Simulation summary

With r²SCAN+SOC, we obtain for Ge1 Ni1 O1 Po1 (space group P4/nmm, No. 129) a spin contribution to the magnetization of 0.05 T.